First-principles data

According to MACE-MPA-0 (machine-learned potential), ZnHg3S2Se2 (space group C2) has a compression modulus of 47 GPa.
According to HISS, SnNa2GeCl6 (space group No. 146) has a compression modulus of 6 GPa.
At the HSE06 level, GaPtSc (space group No. 187) shows a compression modulus of 117 GPa.
According to PBEsol, SnTiTe (space group No. 129) has a compression modulus of 90 GPa.
At the HSE06 level, TiScN (space group No. 187) shows a compression modulus of 139 GPa.
At the PBEsol level, SrCdCu4O6 (space group Pmm2) shows a compression modulus of 82 GPa.
According to PET-OMAD-S+D3(BJ) (machine-learned potential), Na2KCsTe2 (space group No. 164) has a compression modulus of 18 GPa.
According to PBEsol, AuPt2La (space group No. 123) has a compression modulus of 150 GPa.
At the PET-OMAD-S (machine-learned potential) level, AgPtSr2N (space group No. 123) shows a compression modulus of 63 GPa.
According to PET-OMAD-S (machine-learned potential), In5P2As2Sb (space group Imm2) has a compression modulus of 54 GPa.
At the MACE-MPA-0 (machine-learned potential) level, Na4KRbH6 (space group No. 12) shows a compression modulus of 16 GPa.
At the SevenNet-l3i5 (machine-learned potential) level, Ba3Lu4O9 (space group R32) shows a compression modulus of 107 GPa.
At the PBEsol level, Cu2ScInO2Te2 (space group No. 99) shows a compression modulus of 62 GPa.
According to PBEsol, Cu3AgY2 (space group No. 99) has a compression modulus of 92 GPa.
At the rVV10 level, Ag2TeI6 (space group No. 148) shows a compression modulus of 21 GPa.
At the PBEsol level, AuPdAgMg (space group No. 47) shows a compression modulus of 131 GPa.
At the PBEsol level, In5AsSb4 (space group R3m) shows a compression modulus of 45 GPa.
According to PET-OMat-S (machine-learned potential), NiMn3 (space group No. 221) has a compression modulus of 160 GPa.
According to MACE-MPA-0 (machine-learned potential), Ga2CuIr2MnTi2 (space group No. 115) has a compression modulus of 170 GPa.
According to HSE12, Sc3S2 (space group R-3m) has a compression modulus of 93 GPa.
According to MACE-MPA-0 (machine-learned potential), In2ScAlN4 (space group No. 65) has a compression modulus of 190 GPa.
At the rVV10 level, Ti6TeSe3 (space group Amm2) shows a compression modulus of 53 GPa.
At the LDA level, AlIn3SbAs3 (space group No. 25) shows a compression modulus of 58 GPa.
According to PBEsol, Mo2VTi2 (space group No. 166) has a compression modulus of 184 GPa.
At the PET-MAD-S 1.6 (machine-learned potential) level, Ag3Cu (space group I4/mmm) shows a compression modulus of 98 GPa.
According to PBEsol, Hg3BeTe3S (space group No. 160) has a compression modulus of 47 GPa.
At the SevenNet-0 (machine-learned potential) level, La2Ba2O2Se2S (space group No. 12) shows a compression modulus of 35 GPa.
At the PBEsol level, SnK4GeSe2Te2 (space group No. 6) shows a compression modulus of 16 GPa.
According to PBEsol, TiLi3NaS4 (space group No. 215) has a compression modulus of 24 GPa.
At the PET-OMat-S (machine-learned potential) level, ZnCuAuTi (space group No. 216) shows a compression modulus of 129 GPa.
According to PBEsol, Rb2NaP (space group P63/mmc) has a compression modulus of 16 GPa.
At the PET-OMAD-S (machine-learned potential) level, In2Zn2ScLu3 (space group No. 107) shows a compression modulus of 70 GPa.